- ZrVTe8 in P422, -0.5% uniaxial strain along [110]: DFT (PBEsol) net moment 0.07 μB/atom
- SnRuSr2O6 in No. 12: revPBE net moment 0.20 μB/atom
- NiO, freestanding sheet: DFT (PBE) (remark: doubtful) net moment 0.60 μB/atom
- CoNa2Se2O8 in No. 15: PBE+U net moment 0.00 μB/atom
- FeNi in No. 166: LDA (VWN) net moment 1.56 μB/atom; vs experiment: Fe0.5Ni0.5 (alloy, Fm-3m): saturation moment per atom = 1.56 μB (single crystal, 300 K, disordered, volume magnetization)
- FeCoPt2 in Cmmm, +3% shear strain between [001] and [010]: r2SCAN meta-GGA net moment 1.51 μB/atom
- Zr3Mn8Si in P3m1, spins ferromagnetic: DFT (PBE) net moment 0.13 μB/atom
- IrFeReTi in No. 99, at the lattice parameters of TiReFeCo: DFT (PBE) net moment 0.42 μB/atom
- RuLaBa2O6 in No. 12, at a pressure of 5 GPa: HSE06@PBE net moment 0.30 μB/atom
- FeBiSc2O6 in No. 146, (11-20) plane strained biaxially by +1.5%: DFT-LDA net moment 0.50 μB/atom
- VTiTe4, freestanding sheet: DFT (PBE) net moment 0.21 μB/atom
- Al3IrCoNi in No. 99: r2SCAN meta-GGA net moment 0.13 μB/atom